Simulation summary

Compound & Space group & Theory & Electronic DOS in a window of about ±0.4 eV centered on the Fermi energy [states/eV per atom] \\
\hline
RhAl2 & P-62m & HISS & 0.203 \\